First-principles data

| compound | system | method | electronic energy of the doublet relative to the quartet [eV] | electronic energy of the sextet relative to the quartet [eV] |
|---|---|---|---|---|
| gaseous FeCpCl(CO)⁺ | quartet, cation of: carbonylchloro(cyclopentadienyl)iron | r2SCAN-D4//ωB97X-D3(BJ) | 0.18 | 0.83 |